Computed values

AgFe2KS4 (space group Pc, monoclinic) by r2SCAN meta-GGA → enthalpy of formation -0.68 eV/atom
GaGeN5Si2 (space group P21/c, monoclinic) by r2SCAN meta-GGA → average volume per atom 11.4 A^3/atom
STeV (space group C2/m, monoclinic) by r2SCAN+rVV10 → mass per unit volume 5.35 g/cm³, formation energy with respect to competing phases 110 meV per atom, cohesive energy 4.28 eV/atom, total density of states (TDOS) at E_F 0.45 per eV per atom
Al2FePd (space group Fm-3m, cubic) by r2SCAN+rVV10 → maximum on-site magnetic moment 1.87 Bohr magnetons, μ_0M_s 0.00 T, absolute spin polarisation at the Fermi level 0.00 %, energy of the lowest non-ferromagnetic order relative to the ferromagnetic state -113 meV per magnetic atom
Fe2MgY (space group P4mm, tetragonal) by r2SCAN meta-GGA (remark: the magnetic order is undecided) → maximum on-site magnetic moment 2.97 Bohr magnetons, μ_0M_s 0.77 T, absolute spin polarisation at the Fermi level 63 %, energy of the lowest non-ferromagnetic order relative to the ferromagnetic state 0.0 meV per magnetic atom
O5Sc3 (space group P-1, triclinic) by r2SCAN meta-GGA → average volume per atom 11.6 A^3/atom
H2O4PbZn (space group P21/c, monoclinic) by r2SCAN+rVV10 → average volume per atom 9.6 A^3/atom
Ac2Co3O9 (space group I23, cubic) by r2SCAN meta-GGA → maximum on-site magnetic moment 0.73 Bohr magnetons, μ_0M_s 0.20 T